DFT results

formula  system  theory  remark  shortest bond from adsorbate Si to surface Ru [Å]  shortest bond from adsorbate H to surface Ru [Å]  longest Si-H bond length within the adsorbate [Å]  longest Si-Si bond length within the adsorbate [Å]
SiH3SiHSiH3 adsorbed on Ru/Si-terminated CsCl-type RuSi(110) precovered with 6.2 CO per nm²  slab cell with a surface area of 0.97 nm²  rev-vdW-DF2  an adsorbed state may be short-lived  2.44  1.82  1.65  2.37